Computed values

[r2SCAN+rVV10] Mg3As2 (P4_2/nmc, tetragonal), (101) facet: ionization potential = 4.3 eV
[r2SCAN] Y4Ba3O9 (R-3c, rhombohedral), (10-14) facet: ionization potential = 4.2 eV
[r2SCAN] Ca4HfTi3Si4O20 (P-1), (11-1) surface: ionization potential = 6.8 eV
[r2SCAN+rVV10] Tl3AsSe3 (P2_13, cubic), (100) facet: ionization potential = 4.5 eV
[r2SCAN] PbSn2O6 (P42/mnm), (110) surface: ionization potential = 7.5 eV
[r2SCAN+rVV10] CdZnS2 (I-42d), (102) surface: ionization potential = 6.3 eV
[r2SCAN] Ca2Tl2O5 (C2/m, monoclinic), (110) facet: ionization potential = 4.3 eV
[r2SCAN] BeCaO2 (I-42d, tetragonal), (110) facet: ionization potential = 4.7 eV
[r2SCAN] MgTe (Fm-3m, cubic), (100) facet: ionization potential = 5.2 eV
[r2SCAN] BePt4S5 (P42/m), (211) surface: ionization potential = 5.7 eV
[r2SCAN+rVV10] CuSbTeSe (Pnma, orthorhombic), (001) facet: ionization potential = 5.0 eV
[r2SCAN] ordered Ga1.5Al1.5O4 (P-1, triclinic), (10-1) facet: ionization potential = 7.9 eV
[r2SCAN+rVV10] Ca4O2F6 (C2/m, monoclinic), (001) facet: ionization potential = 5.6 eV
[r2SCAN] LaOSe (P2_1/c, monoclinic), (100) facet: ionization potential = 4.8 eV
[r2SCAN] TlGaTe2 (I4/mcm), (110) surface: ionization potential = 4.6 eV
[r2SCAN+rVV10] KGeNbO5 (Pnma, orthorhombic), (001) facet: ionization potential = 6.0 eV
[r2SCAN] SnTi2O6 (Pbcn, orthorhombic), (311) facet: ionization potential = 7.1 eV
[r2SCAN+rVV10] TiSb2O5 (C2/c, monoclinic), (110) facet: ionization potential = 6.5 eV
[r2SCAN+rVV10] CrVO4H2 (C2/m, monoclinic), (100) facet: ionization potential = 3.2 eV
[r2SCAN+rVV10] MoW2Se4S2 (R3m, rhombohedral), (0001) facet: ionization potential = 5.3 eV
[r2SCAN+rVV10] Zn3CdSb2Te3 (P222_1, orthorhombic), (210) facet: ionization potential = 5.0 eV
[r2SCAN+rVV10] CaGe3Te4 (R3m), (11-20) surface: ionization potential = 4.9 eV
[r2SCAN] Ga2Zn2O5 (Imm2, orthorhombic), (150) facet: ionization potential = 7.3 eV
[r2SCAN+rVV10] Dy9H11S8 (R-3m, rhombohedral), (10-11) facet (remark: 4f levels left out): ionization potential = 5.8 eV
[r2SCAN+rVV10] Ba4Bi2Te (I-42d), (100) surface: ionization potential = 3.6 eV
[r2SCAN+U] CuKO2 (C2/m, monoclinic), (20-1) facet: ionization potential = 3.2 eV
[r2SCAN] B2PN (I-42d, tetragonal), (102) facet: ionization potential = 5.8 eV
[r2SCAN] CrNdOS2 (C2/m, monoclinic), (20-1) facet (remark: 4f levels left out): ionization potential = 4.7 eV
[r2SCAN] alpha-W2La2O9, (100) facet: ionization potential = 7.4 eV
[r2SCAN+rVV10] CsNaY3O2F9 (P-6m2, hexagonal), (0001) facet: ionization potential = 6.0 eV
[r2SCAN] orthorhombic ZnSb (Pbca), (001) surface: ionization potential = 4.7 eV
[r2SCAN+rVV10] Bi2Mg4K2TeSe (P2_1, monoclinic), (102) facet: ionization potential = 4.0 eV